near-interface Al-O bond in amorphous Al2O3 on 1L WSe2, 1.8 Å into the amorphous Al2O3 from interface 1, total charge 0, reaction: among the atoms of Al-O + H2, a step that breaks Al-O and H-H and forms Al-H, Al-O and O-H
functional: HSE06+D3(BJ)
remark: one path at one site in one model; an end point may not be fully relaxed; the path dips below its end; not checked against measurements
ΔEFS vs. neutral site + H2(g): 0.94 eV

oxygen vacancy near the interface of (0001)-oriented Al0.25Ga0.75N with Al2O3, 1.1 Å into the amorphous Al2O3 from interface 1, the Ga face, (0001), of Al0.25Ga0.75N against Al2O3, total charge 0, reaction: the O vacancy + H2 → 2 H on its cations
functional: RPBE
remark: one path at one site in one model; not checked against measurements
ΔEFS vs. neutral site + H2(g): -0.35 eV